DFT results

compound; theory; remark; result
orthorhombic Ru4Si3(001) on top of cubic Cu(111); r2SCAN+rVV10; -; "work of separation 3.35 J/m2; d_min (film–substrate) 2.26 Å; contact potential difference (CPD) -0.408 eV"
cubic Cu3Au(111) on top of trigonal La2O2Se(0001); r2SCAN+rVV10; -; "d_min (film–substrate) 2.05 Å; interface dipole potential 1.70 eV"
ZnSe/In0.6875Ga0.3125P on Ge0.875Sn0.125(110); HSE06 + spin-orbit coupling; -; "VBO (first layer relative to the second layer) -0.424 eV; computed band gap of the first layer 2.10 eV; computed band gap of the second layer 1.59 eV"
cubic AgBr(111) on top of cubic InP(111)A, fit 4; r2SCAN+rVV10; -; "work of separation 1.04 J/m2; d_min (film–substrate) 2.37 Å; interface dipole potential 1.10 eV"
Pm-3m ScAl3(111) on P63/mmc LiNbO2(0001); r2SCAN+rVV10 with HSE06 band edges; this method failed a lab check: a barrier's change between two metals on one substrate; "φ_Bn 2.20 eV; φ_Bp 0.160 eV"
Ag contact to InAs(110); r2SCAN with HSE06 band edges; "this method failed a lab check: a barrier's change between two contacts on one III–V crystal; this method failed a lab check: a barrier's change between two nitrides or other such compounds on Si or Ge"; "φ_Bn -0.298 eV; φ_Bp 0.547 eV"
film of cubic TiN(100) on orthorhombic MoO3(100); r2SCAN+rVV10 with HSE06 band edges; this method failed a lab check: a barrier's change between two metals on one substrate; "φ_Bn 0.268 eV; φ_Bp 2.94 eV"
rhombohedral LaAlO3(10-14)/cubic SiGe(110) junction; r2SCAN+rVV10 with HSE06 band edges; -; "VBO (film relative to the substrate) -4.79 eV; CBO (film relative to the substrate) -0.552 eV"
film of cubic FeCo(110) on cubic Ar(100); r2SCAN+rVV10 with HSE06 band edges; this method failed a lab check: a barrier's change between two metals on one substrate; "φ_Bn 4.12 eV; φ_Bp 6.29 eV"
monolayer PtSe2 stacked on monolayer GaSe; r2SCAN+rVV10 with HSE06 band edges; -; CBO (top layer relative to the bottom layer) -0.695 eV
Mn3Cd/a-SiO2 gate stack; r2SCAN with HSE06 band edges; "a learned potential made the glass; doubtful"; φ_Bp 5.40 eV
M-YNbO4; r2SCAN meta-GGA; -; "elastic shear modulus 63 GPa; Young modulus 166 GPa"